DFT results

r2SCAN run on LaScFe2O6 (R3), neutral Sc-on-Fe antisite (site 1 of 2), 40-atom cell finished: mean outward shift of the defect site's first shell of neighbours = 0.047 Å, largest shift of a host atom = 0.074 Å